Within r²SCAN, diffusion of interstitial S in tetragonal TiAl3 (titanium trialuminide) [No. 139] (highest saddle point for 3D diffusion, S coordinated by 4 Al and 1 Ti, host Al displaced from lattice sites) is found to have a smallest ħω of the three localized S modes in a rigid host lattice of 23 meV, a ħω_2 of S in the frozen host (ω1 ≤ ω2 ≤ ω3) of 32 meV and a highest S vibrational frequency ħω in the rigid-lattice approximation of 54 meV.